First-principles data

| formula | symmetry | method | result |
|---|---|---|---|
| BiIn2S4 | Imma | G0W0@r2SCAN | quasiparticle band narrowing at the Fermi energy (G₀W₀ on top of r²SCAN) -7 %; r2SCAN+G0W0 occupied QP bandwidth 8.22 eV; G_0W_0(r²SCAN) QP spectral weight Z at the Fermi energy 0.69 |
| Ba₂SrTeO₆ | #148 | r2SCANh | calculated smallest direct gap 5.41 eV; ρ_calc 6.16 g/cm3; E_hull (compound itself excluded from the hull) -46 meV/atom |
| huntite-type yttrium gallium borate | - | an independent-particle absorption spectrum (r2SCAN, shifted to HSE06's gap) | calculated absorption onset relative to the band gap 0.34 eV; optical birefringence at 589 nm 0.063; 589 nm refractive index 1.79 |
| Ta₆Nb₅ | #12 | r2SCAN+rVV10 | net magnetic moment μ 0.00 μB per atom |
| Ti2Si | I4/mcm | PBEsol | ρ_calc 4.53 g/cm3; E_hull (compound itself excluded from the hull) 8 meV/atom; DOS at the Fermi level 0.47 per eV per atom |
| ordered Hg₀.₂₅Zn₀.₇₅Se | #31 | AMSET without the carriers' screening of phonons (r2SCAN's bands fitted to HSE06's, with spin-orbit coupling) | μh (AMSET, 600 K) 9 cm² V⁻¹ s⁻¹; p-type PF_max (AMSET, 600 K) 6.6 μW/(cm K²); thermoelectric power from AMSET for 10¹⁹ holes/cm³ at 600 K 402 μV K⁻¹; p-type zT_max at 600 K for an assumed κ_lat 0.31; hole mobility μh at 600 K along the second-highest-mobility axis (AMSET) 8 cm² V⁻¹ s⁻¹; inverse hole lifetime due to polar phonons in the impurity-free crystal at 600 K 219.4 per ps |
| BaTe₄O₉ | #15 | G0W0@r2SCAN | G0W0 onset of fast impact ionisation for electrons 8.29 eV; calculated G0W0 quasiparticle gap used in the ionisation rate calculation 4.96 eV; onset of fast hole impact ionization (II) in one-shot GW 8.0 eV; G0W0 quasiparticle lifetime of electrons 15 eV above the conduction band minimum 1.07 fs |
| Cd₂GeSiAs₄ | #82 | HSE06 | calculated energy band gap 0.93 eV |
| Lu2Se3 | Fddd | r2SCAN | net magnetic moment μ 0.00 μB per atom |
| Cd2SeS | I-42d | HSE06+D3 | atomic volume 26.0 Å3/atom |
| Sc₆Pt₅Ag | #71 | r2SCAN | atomic volume 18.0 Å3/atom |
| Li₂PdGe | #216 | r2SCAN, from the Fermi surface | mean plasma frequency 7.47 eV |